Calculations on Al at a substitutional site paired with Mg at a substitutional site in diamond (carbon) (charge 0, spin 1/2, about Cs symmetry, nucleus: C with 4 C at 1.50 to 1.56 Å, 1.5 Å from the atom with the most spin, mean of 2 alike) with DD-PBE0 on HSE06 geometries yield a ¹³C isotropic hyperfine parameter a_iso of -5.18 MHz, a ¹³C anisotropic hyperfine parameter b (A∥ = a + 2b) of 1.49 MHz and a net spin within the atom's Voronoi cell of 0.004 electrons.
Calculations on the Ir interstitial in 4H-silicon carbide (4H polytype, charge +2, spin 1/2, about Cs symmetry, nucleus: C with 4 Si at 1.87 to 1.98 Å and 1 Ir at 2.36 Å, 2.36 Å from the atom with the most spin) with HSE (remark: this charge is never the stable one; sensitive to the k-mesh) yield a ¹³C isotropic hyperfine parameter a_iso of 51.1 MHz, a ¹³C anisotropic hyperfine parameter b (A∥ = a + 2b) of 10.5 MHz, a net spin within the atom's Voronoi cell of 0.114 electrons, a s-orbital spin population in the atom's PAW sphere of 0.008 electrons and an integrated p spin density inside the atomic PAW sphere of 0.052 electrons.